{"compound": "PtAu₅Cu₆(001) slab", "space_group": "Immm", "system": "t_film = 17.7 Å", "method": "HSE03", "remark": "doubtful: it includes the strain energy of another functional's geometry", "surface energy [J m-2]": 1.20}
{"compound": "Y₄Ga₂N(001) slab", "space_group": "I4/mmm", "system": "t_film = 14.8 Å", "method": "r²SCAN+D3(BJ)+SOC", "remark": "doubtful: it includes the strain energy of another functional's geometry", "surface energy [J m-2]": 0.92}
{"compound": "ZrPd₃(100) slab", "space_group": "I4/mmm", "system": "t_film = 4.0 Å", "method": "hybrid DFT (HSE06)", "remark": "doubtful: it includes the strain energy of another functional's geometry", "surface energy [J m-2]": 1.88}
{"compound": "MgScPd₄Sn₂(11-20) slab", "space_group": "R-3m", "system": "t_film = 6.8 Å", "method": "DFT (r2SCAN)", "surface energy [J m-2]": 1.09}
{"compound": "Hf3NbCN2", "space_group": "Imm2", "system": "(100) surface, 11.1 Å film", "method": "MACE-MPA-0 (machine-learned potential)", "surface energy [J m-2]": 1.65}
{"compound": "HfMoSb4", "space_group": "Cm", "system": "(010) surface, 5.4 Å film", "method": "DFT (r2SCAN)", "surface energy [J m-2]": 1.24}
{"compound": "LaRh₂P₂(100) slab", "space_group": "I4/mmm", "system": "t_film = 6.2 Å", "method": "DFT (PBEsol)", "surface energy [J m-2]": 1.64}
{"compound": "vacancy-ordered double perovskite Cs₂TeCl₆(111) slab", "space_group": "Fm-3m", "system": "t_film = 6.0 Å", "method": "DFT (r2SCAN)", "surface energy [J m-2]": 0.08}
{"compound": "MnSi2", "space_group": "I4/mmm", "system": "(001) surface, 14.6 Å film", "method": "hybrid DFT (HSE06)", "remark": "doubtful: it includes the strain energy of another functional's geometry", "surface energy [J m-2]": 1.72}
{"compound": "VNiGe(001) slab", "space_group": "P2₁/m", "system": "t_film = 20.1 Å", "method": "TM", "remark": "doubtful: it includes the strain energy of another functional's geometry", "surface energy [J m-2]": 3.20}
{"compound": "Sc₄Pd₂AuGa(10-10) slab", "space_group": "R-3m", "system": "t_film = 4.0 Å", "method": "MS1", "remark": "doubtful: it includes the strain energy of another functional's geometry", "surface energy [J m-2]": 1.46}
{"compound": "Sr₄S₃(10-11) slab", "space_group": "R-3m", "system": "t_film = 3.6 Å", "method": "r²SCAN+SOC", "remark": "doubtful: it includes the strain energy of another functional's geometry", "surface energy [J m-2]": 0.67}
{"compound": "Ba₄SbBr₅(110) slab", "space_group": "C2/m", "system": "t_film = 14.2 Å", "method": "hybrid DFT (HSE06)", "surface energy [J m-2]": 0.31}
{"compound": "Na₂CN₂(010) slab", "space_group": "C2/m", "system": "t_film = 14.8 Å", "method": "MACE-MPA-0 (machine-learned potential)", "surface energy [J m-2]": 0.38}
{"compound": "Fe₅Co₃PdNi(110) slab", "space_group": "P4mm", "system": "t_film = 3.8 Å", "method": "DFT (r2SCAN)", "surface energy [J m-2]": 2.17}
{"compound": "Ni₂Si(100) slab", "space_group": "P4/nmm", "system": "t_film = 15.3 Å", "method": "MS1", "remark": "doubtful: it includes the strain energy of another functional's geometry", "surface energy [J m-2]": 2.06}